DFT results

| crystal | symmetry | case | theory | remark | result |
|---|---|---|---|---|---|
| CH₄ on the bare Ta-terminated θ-TaN(0001) surface | - | adsorbed without dissociation, 1.12/nm² | rev-vdW-DF2 | the same calculation in r2SCAN+rVV10 missed its lab check; the surface is metastable, as it has a lower form | adsorbate binding energy Eb (more negative = stronger binding) -0.11 eV |
| dissociation of adsorbed CCHCHC into 2 adsorbed CHC on Ni(111) | - | - | RPBE//rev-vdW-DF2 | - | transition-state energy relative to the adsorbed reactant 1.49 eV |
| BaMgSi | P4/nmm | r²SCAN geometry | PBEsol | - | product of bulk resistivity and electron mean free path for current along a, with constant mean free path 91.3 ×10⁻¹⁶ Ω m²; ρλ along the c axis at constant λ 211 ×10⁻¹⁶ Ω m²; resistivity scaling figure of merit ρλ (constant-λ approximation, from orientation-averaged σ) 113 ×10⁻¹⁶ Ω m² |
| the reaction Co(iPr-amd)2* + H* → Co(iPr-amd)* + HiPr-amd* on Si-terminated CoSi2(111) | - | HiPr-amd: N,N'-diisopropylacetamidine, iPr-amd: N,N'-diisopropylacetamidinate | harmonic transition-state theory on RPBE//rev-vdW-DF2 | the path may rise further; the barrier may be far too high, as the path may not begin at the reactant's lowest pose; only an estimate, as no saddle converged | common logarithm of the rate constant of the forward reaction in s⁻¹ per site, at 200 °C and unit coverages 6.7; common logarithm of the rate constant of the forward reaction in s⁻¹ per site, at 300 °C and unit coverages 8.1; common logarithm of the rate constant of the forward reaction in s⁻¹ per site, at 400 °C and unit coverages 9.0; log10(k_rev/s⁻¹) at 300 °C, per site at unit coverages -21.0 |
| an O vacancy near the interface of Si4O5N2 on Si(001) | - | 2.8 Å into the amorphous Si4O5N2 from interface 1, at a site bonded to 2 Si | HISS | one site in one model; includes a wider rearrangement of the stack; not converged with the cell's size; the same calculation in HSE06 missed its lab check | Hubbard U of the defect level, U_eff, with q = +1 as the middle charge state -0.37 eV |
| bare Ru(0001) | - | FC6H4NH2 adsorbed, 1.01 nm² cell, gas at 10 Pa | transition-state theory on optB88-vdW//r²SCAN+rVV10 | not checked against measurements | common logarithm of the fraction of sites occupied by the intact molecule at equilibrium at 250 °C, disregarding reactions 0.0 |
| a-InGaZnO (In:Ga:Zn = 1:2:1) | - | H atom (of a hydroxyl; nearest O at 0.967 and 2.58 Å; its O has Zn at 1.99 Å (which has 4 O), Zn at 2.03 Å (4 O), Zn at 2.09 Å (4 O)) at interstitial H (charge +1; as a hydroxyl; nearest metals Zn at 2.5 Å, Zn at 2.5 Å, Zn at 2.5 Å, Ga at 3.2 Å and Ga at 3.2 Å) | LAK on r²SCAN geometries | such values missed their lab check, which had only other elements; a learned potential made the glass | ²H NMR quadrupolar coupling parameter C_Q 0.299 MHz; asymmetry parameter of the nuclear quadrupole interaction 0.01 |
| hydroxylated α-quartz SiO₂(0001) (9.7 geminal silanols/nm²) | - | etch step (*O)SiF3 + PF5(g) → *OPF4 + SiF4(g) (PF5 breaking the last Si-O back bond; once the site has reacted with 1 HF), simulation box with 1.44 nm² in-plane area | HSE06-D3(BJ)//r²SCAN+rVV10 | not checked against measurements | reactant adsorption energy (negative if bound) -0.19 eV; ΔE_rxn (separated reactants → separated products, best site found) 0.19 eV |
| bimolecular surface step on Al/Ni-terminated NiAl(110) that takes Ni(tmeda)Cl₂* + AlCl₃* to Ni(tmeda)Cl* + AlCl₄* | - | tmeda: tetramethylethylenediamine | harmonic transition-state theory on r²SCAN+rVV10//rev-vdW-DF2 | the same calculation in rev-vdW-DF2 missed its lab check on barriers; the path may rise further; a lower minimum lies just before the saddle; only an estimate, as no saddle converged; further bonds break past the saddle | common logarithm of the rate constant of the forward reaction in s⁻¹ per site, at 200 °C and unit coverages 7.0; common logarithm of the rate constant of the forward reaction in s⁻¹ per site, at 300 °C and unit coverages 7.8; common logarithm of the rate constant of the forward reaction in s⁻¹ per site, at 400 °C and unit coverages 8.4 |
| Al | Fm-3m | Ag on Al's site at the intrinsic stacking fault on (111) | PBEsol on rescaled r²SCAN geometries (VASP) | not checked against measurements | segregation energy at the site closest to the fault plane (negative = bound) 0.020 eV; segregation energy at the lowest-energy site near the fault (negative = bound) -0.025 eV |
| Au | Fm3̄m | O interstitial defect, preferred site, O with 4 Au nearest neighbors, H₂O as O source and H₂ as by-product | PBEsol on rescaled r²SCAN geometries | the same calculation in r2SCAN missed its lab check on heats of solution | energy of solution ΔE_sol (ZPE not included) 3.97 eV; energy of solution corrected for zero-point vibrations using r2SCAN frequencies 3.74 eV |
| amorphous Si₃N₄ with 4.3×10¹⁴ cm⁻² NH₂ and 4.3×10¹⁴ cm⁻² NH | - | reaction C2H3O2* + H2 → AcOH + H* at a full inhibitor layer of acetic acid (bound by AcOH + NH2* → C2H3O2* + NH3; 4.3 per nm²), in-plane cell area 1.16 nm², pressure of the gas 10 Pa | transition-state theory on optB88-vdW//r²SCAN+rVV10 | r2SCAN+rVV10 missed its lab check on layers' densities and losses; its edge-sharing tetrahedra may be unusually reactive; one patch of a glass that a learned potential made; the slab has a lower form | kB T² d ln k/dT for the reaction from the adsorbed state at 250 °C 2.04 eV; base-10 logarithm of the unimolecular rate constant from the adsorbed state in s⁻¹ at 250 °C -10.4; log10 of the back-reaction rate constant in s⁻¹ at 250 °C -2.5; EA (Arrhenius) for volatile product desorption at 250 °C 0.70 eV; log10[k_des(product) (s⁻¹)] at 250 °C 10.0; log10 of the fraction of impinging molecules that react at 250 °C -22.7 |
| a-InGaZnO₄ at a low density of 5.53 g/cm³ | - | O atom (bonded to 1 In, 1 Ga and 1 Zn; 3.96 Å from the defect) at an O vacancy holding one H (charge -1; as H on metal; the missing O was bonded to 1 In and 2 Ga; nearest metals Ga at 1.6 Å, In at 2.1 Å, Ga at 2.5 Å, Zn at 3.4 Å and In at 3.5 Å) | LAK on r²SCAN geometries | such values missed their lab check; a learned potential made the glass; metals trap two of the electrons, and in HSE06 such forms are almost never as stable as charge +1; includes a lasting rearrangement of the glass | electric quadrupole coupling constant C_Q of the O-17 nucleus 4.44 MHz |
| Dy:HfO₂ in the antipolar Pbca phase, 12.5 cation% Dy, with compensating V_O on 3.12% of O sites | - | fully relaxed, single Hf₂₈Dy₄O₆₂ SQS | PBEsol | not checked against measurements | shortest pseudocubic lattice parameter 5.042 Å; bpc (apc ≤ bpc ≤ cpc) 5.108 Å; maximum pseudocubic lattice parameter 5.243 Å |
| the gas-phase dissociation BCl2(NHMe)⁺ → BCl2⁺ + NHMe | - | - | ωB97M-V//ωB97X-D3(BJ) | not checked against measurements | ΔE of dissociation at 0 K 3.19 eV |
| 4H-SiC(0001) with 1 ML of H (one atop each surface Si) | - | reaction Si-H* + RuO4 → Si-(RuO4·H)*, 0.98 nm² of surface per supercell | HSE06-D3(BJ)//r²SCAN+rVV10 with a ωB97M-V cluster correction | r2SCAN+rVV10 missed its lab check on barriers; on the hexagonally stacked one of this polytype's two terraces | ETS − E(separated reactants) 0.23 eV |
| zinc-blende ZnS(110), with one H2S for each top Zn, a third of them split into SH and H | - | Hf atom (in C6H18HfN3; bonded to 3 N, and to 2 S of the surface) of the adsorbed product of the step S-H* + Hf(NMe2)4 → S-Hf(NMe2)3* + HNMe2, θ = 0.82 nm⁻² | PBEsol ΔSCF on r²SCAN+rVV10 geometries | not checked against measurements; the surface is metastable, as it has a lower form; the product may have lower forms; less sure for a transition metal in a compound | Hf 4f7/2 core-level binding energy shift relative to hafnium bonded to 4 nitrogen atoms in gas-phase tetrakis(dimethylamido)hafnium -0.20 eV |
| reaction MoF* + H* → Mo* + HF* on Mo/N-terminated β-Mo2N(001) | - | - | r²SCAN+rVV10//rev-vdW-DF2 | this method puts whole depositions too far uphill | reaction energy E_rxn, non-interacting separate adsorbates 2.29 eV |
| a (100) superlattice of rutile TiO2 and SiO2 | - | 7 and 1 cation planes in turn, stress-free, space group P2/m, the ideal rutile cell's axes | r²SCAN+rVV10 | this method missed its lab check; undoped rutile TiO2 comes out much too soft | frequency of the soft mode polarized along a 125 cm-1; soft TO mode frequency for E ∥ b 170 cm-1; polar soft-mode frequency ωSM along c 141 cm-1; soft-mode fraction of the ionic dielectric constant along a 0.16; relative contribution of the soft mode to the lattice dielectric constant along b 0.73; soft-mode fraction of the ionic dielectric tensor component ε_ion,cc 0.59 |
| an isolated pair of neutral Ar and Pd atoms | - | lowest electronic state found, classical scattering by the repulsive part of the potential, Pd striking Ar at rest, by laboratory energy | scalar-relativistic r²SCAN | not checked against measurements | nuclear stopping cross section per target atom at a projectile energy of 366 eV 562 eV Å²; nuclear stopping cross section per target atom at a projectile energy of 1099 eV 1050 eV Å²; nuclear stopping cross section per target atom at a projectile energy of 3664 eV 1900 eV Å²; nuclear stopping cross section per target atom at a projectile energy of 10992 eV 2780 eV Å² |
| gaseous GaH2Et⁻ | - | doublet, anion of: ethyldihydridogallium | ωB97X-D3(BJ) | - | zero-point vibrational energy 2.059 eV |
| reaction Ir(Me-amd)(CO)2* + O* → Ir(Me-amd)(CO)* + CO2* on Ir(111) | - | Me-amd: N,N'-dimethylacetamidinate | harmonic transition-state theory on RPBE//rev-vdW-DF2 | - | common logarithm of the rate constant of the forward reaction in s⁻¹ per site, at 200 °C and unit coverages -7.4; common logarithm of the rate constant of the forward reaction in s⁻¹ per site, at 300 °C and unit coverages -4.0; common logarithm of the rate constant of the forward reaction in s⁻¹ per site, at 400 °C and unit coverages -1.7; log10(k_rev/s⁻¹) at 300 °C, per site at unit coverages 0.5 |
| single Rh atom on freestanding pristine hexagonal bilayer SiO₂ | - | - | RPBE on r²SCAN+rVV10 geometries | the same calculation in r2SCAN+rVV10 missed its lab check | E_ads at the most favorable site, referenced to the isolated atom, positive for binding -0.28 eV; penetration transition-state energy vs. free atom 0.44 eV |
| a-GaZnO (Ga:Zn = 1:1) | - | O atom (bonded to 1 Ga and 3 Zn; 3.53 Å from the defect) at interstitial H (charge -1; as a hydroxyl; nearest metals Zn at 2.5 Å, Ga at 2.6 Å, Zn at 2.6 Å, Zn at 2.6 Å and Zn at 2.6 Å) | r2SCAN | such values missed their lab check; a learned potential made the glass; it may ionize in a larger cell; metals trap two of the electrons, and in HSE06 such forms are almost never as stable as charge +1; includes a lasting rearrangement of the glass | electric quadrupole coupling constant C_Q of the O-17 nucleus 3.45 MHz; asymmetry parameter of the nuclear quadrupole interaction 0.85 |
| surface reaction SiH₃SiH₂SiH₂(ad) → SiH₃SiH₂(ad) + SiH₂(ad) on Si-terminated TiSi₂(021) (C49 phase, axis order a < c < b) | - | - | r²SCAN+rVV10//rev-vdW-DF2 | the same calculation in rev-vdW-DF2 missed its lab check | transition-state energy relative to the adsorbed reactant 0.66 eV |
| titanium at a Σ = 17 (410)[001] symmetrical tilt boundary in an fcc copper bicrystal | - | area per solute atom of 0.79 nm² | RPBE | the same calculation in r2SCAN missed its lab check | E_seg at the most favorable segregation site, relative to a substitutional site in bulk Cu (negative if bound) -0.64 eV |
| midway position of the rigid shift by 1/6[112̄] across (111) in a random face-centred cubic Al₀.₈₃₃Zn₀.₁₆₇ alloy | - | segregation not included | r2SCAN | not checked against measurements | generalized stacking fault energy per unit area 194 mJ/m² |
| H_i in a-In-Ga-Zn-O (In:Ga:Zn = 2:1:2) | - | averaged over samples | HISS + transition-state theory with r²SCAN prefactors | a learned potential made the glass; the activation energy is too high, to judge by measurements | log₁₀(D / cm² s⁻¹) at 100 °C for EF = E_CBM, including trapping at q = -1 -19.8; log₁₀(D / cm² s⁻¹) at 200 °C for EF = E_CBM, including trapping at q = -1 -15.8; log₁₀(D / cm² s⁻¹) at 300 °C for EF = E_CBM, including trapping at q = -1 -13.3; log₁₀(D / cm² s⁻¹) at 400 °C for EF = E_CBM, including trapping at q = -1 -11.5 |
| CH₃CH(CH₃)O adsorbed on Si/Ti-terminated Ti₅Si₃(0001) | - | slab area 1.44 × 10⁻¹⁴ cm² per cell | rev-vdW-DF2 | not checked against measurements; the program warned about an electronic state | ΔEf per adsorbate at θ = 5.6 nm⁻² (ref. CH₄(g), H₂O(g), H₂(g)) 0.51 eV |
| dissociative attachment process e + TaHF₂ → H + TaF₂⁻ in the gas phase | - | - | CCSD(T)//ωB97X-D3(BJ) | not checked against measurements; a ground state's spin is unsure | minimum energy thermochemically required for the reaction at 0 K 1.67 eV |
| bare (110) face of tantalum | - | reaction aniline → C6H6N* + H* (by C-H scission), 1.23 nm² of surface per supercell | r²SCAN+rVV10 | this method missed its lab check on barriers | Ea from the adsorbed state 0.54 eV; ETS − E(separated reactants) -3.37 eV |
| NiSi | Pnma | native Ni interstitial | r2SCAN | not checked against measurements | ΔVm (b axis) 0.4 Å3; harmonic transition state theory (hTST) attempt frequency for jumps along b 55 THz; modulus of the imaginary phonon frequency at the saddle-point configuration, jump along [010] 2.7 THz |